Formula  System  Method  Remark  Result
chlorinated monoclinic HfO2(-111) (2.3 terminal Cl nm⁻², 6.9 bridging Cl nm⁻²)  one impact of a neutral 25 eV Ar atom, impinging along the normal, 0.1 Å off the middle of the widest gap between top atoms, lateral distances 0.14 Å to O sitting 0.6 Å below the top and 1.89 Å to Hf sitting 0.1 Å below the top, 0 K slab, when the force on the projectile peaks  r2SCAN molecular dynamics  one trajectory, not a mean  total force on the impinging particle 20.7 eV/Å; nearest-neighbour projectile–O separation d_NN 1.74 Å; depth z of the projectile (z = 0 at the topmost host atom, z > 0 below) -0.83 Å
Cl/Si(100)-(2×1) (two Cl per dimer, one on each atom)  one impact of a neutral 25 eV Ne atom, normal incidence, aim point 0.1 Å from the highest-lying Si, line–atom distances 0.75 Å (Cl, 1.9 Å above top) and 0.10 Å (Si, at top), 0 K slab, at the peak of the force on the projectile  r2SCAN molecular dynamics  one trajectory, not a mean  total force on the impinging particle 35.3 eV/Å; nearest-neighbour projectile–Cl separation d_NN 1.40 Å; depth z of the projectile (z = 0 at the topmost host atom, z > 0 below) -2.89 Å; E_kin,proj 9.46 eV
silanol-bearing (4.9 single SiOH per nm²) α-cristobalite SiO2(101) given 2.5 HF per nm²  one impact of a neutral 50 eV Ar atom, vertical incidence, aimed 0.1 Å from the highest Si, line passing 0.65 Å from an F at z = +0.4 Å and 0.10 Å from an Si at z = −1.1 Å (z up from the top), slab 0 K, at the projectile's peak force  r2SCAN molecular dynamics  one trajectory, not a mean  total force on the impinging particle 43.7 eV/Å; nearest-neighbour projectile–F separation d_NN 1.42 Å; depth z of the projectile (z = 0 at the topmost host atom, z > 0 below) -1.28 Å